Simulation summary

Formula & Space group & Case & Functional & WF [eV] \\
\hline
AgCoSi4 & R-3m & (11-20) facet, d_slab = 3.8 Å & GGA-PBE & 4.8 \\
cubic BAs & F-43m & (110) surface, 5.1 Å film & r²SCAN & 5.7 \\
Cu3Au-type Au3Pd & - & (111) facet, d_slab = 4.7 Å & vdW-DF2 & 5.7 \\
AuCuTe & Cmcm & (010) facet, d_slab = 13.3 Å & DFT-LDA & 4.4 \\